First-principles data

According to r²SCAN+rVV10, the (011) surface of Sc3S (Cmcm) has an electron work function of 3.6 eV.